DFT results

Compound & Symmetry & Case & Method & net magnetic moment of the vacancy supercell relative to the pristine supercell [Bohr magnetons] \\
\hline
Na11AgBiNb3O16 & Cm & neutral O vacancy & r²SCANh & 0.00 \\